compound	symmetry	case	theory	result
CoRhTa	#12	-1.5% biaxial strain in the (001) plane	PBEsol	density of states within about 0.2 eV of the Fermi level 0.747 states/eV per atom; energy relative to the unstrained cell 8.888 meV/atom; mean in-plane stress, positive in tension -7.181 GPa
Al3CoTa2	#166	at 10 GPa	r2SCAN	resistivity from phonons at 300 K (in the basal plane) 36.31 μΩ cm; resistivity from phonons at 300 K (along c) 27.70 μΩ cm; electron-phonon coupling constant λ 0.356; electrons' mean free path at 300 K 4.418 nm